Computed values

Compound & System & Method & Mean lattice thermal conductivity at 500 K by the Boltzmann equation in HSE06 [W/(m K)] & Lattice thermal conductivity in its worst direction at 500 K by the Boltzmann equation in HSE06 [W/(m K)] & Ratio of the best direction's lattice thermal conductivity to the worst's at 500 K by the Boltzmann equation in HSE06 & Mean width of the phonons, as a share of their frequency, at 500 K by the Boltzmann equation in HSE06 [%] & Share of the lattice thermal conductivity that is tunnelling between modes at 500 K by the Boltzmann equation in HSE06 [%] \\
\hline
Al1 N1 & temperature: 500 & Boltzmann equation in the hybrid HSE06 & 158.85 & 149.93 & 1.09 & 0.39 & 0.12 \\